First-principles data

## gaseous AlH2(vinyl), name: dihydrido(vinyl)aluminium
ωB97M-V without VV10//ωB97X-D3(BJ) results
molecular dipole moment: 0.82 D

## neutral P atom interacting with a neutral Ta atom in vacuum, lowest state identified, negative values mean the tantalum end is negative
scalar-relativistic r2SCAN results
dipole moment at R = 0.25 Å: 3.90 D
dipole moment at R = 0.3 Å: 2.98 D
dipole moment at R = 0.35 Å: 1.29 D
dipole moment at R = 0.4 Å: -0.98 D
dipole moment at R = 0.45 Å: 0.65 D
dipole moment at R = 0.5 Å: 2.65 D

## gaseous SiH2(AsH3)
PBE0-D3(BJ) results
remark: a species has a lower, rearranged form
μ: 3.39 D
HOMO level: -6.04 eV
calculated H-L gap: 4.92 eV
zero-point correction: 102.6 kJ mol⁻¹
absolute entropy at 298 K (standard state): 298 J/(mol K)
strongest infrared absorption peak, harmonic wavenumber: 2017 1/cm

## neutral O atom interacting with a neutral Hf atom in vacuum, lowest state identified, negative values mean the hafnium end is negative
scalar-relativistic r2SCAN results
dipole moment at R = 1.1 Å: -2.68 D
dipole moment at R = 1.2 Å: -1.42 D
dipole moment at R = 1.3 Å: -0.21 D
dipole moment at R = 1.4 Å: 0.87 D
dipole moment at R = 1.5 Å: 1.84 D

## gaseous WO2(NEt2)2
PBE0-D3(BJ) results
μ: 5.12 D
HOMO level: -6.51 eV
calculated H-L gap: 5.75 eV
zero-point correction: 747.6 kJ mol⁻¹
absolute entropy at 298 K (standard state): 570 J/(mol K)
strongest infrared absorption peak, harmonic wavenumber: 977 1/cm

## gaseous C12H32N4Si (SMILES CC(C)N[Si](NC(C)C)(NC(C)C)NC(C)C), from the crystal with space group C2, 1 formula unit per primitive cell
rev-vdW-DF2 results
molecular dipole moment: 0.01 D
harmonic wavenumber of the lowest-frequency vibrational mode: 28 1/cm
⟨Si–N⟩: 1.727 angstrom

## neutral Cu atom interacting with a neutral Y atom in vacuum, lowest state identified, negative values mean the yttrium end is negative
scalar-relativistic r2SCAN results
dipole moment at R = 0.25 Å: -1.25 D
dipole moment at R = 0.3 Å: 6.98 D
dipole moment at R = 0.35 Å: 5.87 D
dipole moment at R = 0.4 Å: 3.81 D
dipole moment at R = 0.45 Å: 2.11 D
dipole moment at R = 0.5 Å: 1.52 D

## gaseous InMe2(NHEt)
PBE0-D3(BJ) results
μ: 0.57 D
HOMO level: -6.02 eV
calculated H-L gap: 5.49 eV
zero-point correction: 400.6 kJ mol⁻¹
absolute entropy at 298 K (standard state): 442 J/(mol K)
strongest infrared absorption peak, harmonic wavenumber: 1160 1/cm